Computed values

Compound  Case  Theory  Remark  Fermi level, counted upwards from the conduction band minimum, at which the ion takes two electrons and parts into a neutral O vacancy and a distant ion (charge +1) [eV]
substitutional Cl on the O site in amorphous Ga-Zn-O (Ga:Zn = 1:2)  at an O site originally bonded to Ga at 1.86 Å, Ga at 1.88 Å, Zn at 1.96 Å  DD-PBE0  a learned potential made the glass; not checked against measurements; one site in one model; includes a lasting rearrangement of the glass  -0.49
substitutional Cl on the O site in amorphous In-Zn-O (In:Zn = 2:1)  at an O site originally bonded to Zn at 1.87 Å, In at 2.04 Å, Zn at 2.05 Å  HISS  a learned potential made the glass; not checked against measurements; one site in one model; includes a lasting rearrangement of the glass  0.73
substitutional Cl on the O site in amorphous In-Zn-O (In:Zn = 5:1)  at an O site originally bonded to Zn at 1.90 Å, In at 2.09 Å, In at 2.22 Å  DD-PBE0  a learned potential made the glass; not checked against measurements; one site in one model  1.69
fluorine substituting for oxygen in amorphous InGaZnO4 with a low density of 5.24 g/cm³  at an O site originally bonded to Zn at 1.86 Å, Zn at 1.89 Å, In at 2.05 Å  DD-PBE0  a learned potential made the glass; not checked against measurements; one site in one model  -0.20
Cl on O's site in amorphous In-Zn oxide (In:Zn = 1:2)  mean over sites  HISS  a learned potential made the glass; not checked against measurements; the sites that gave a value needn't be typical; some of the neutral vacancies are shallow in r2SCAN, and may ionise in a larger cell  0.23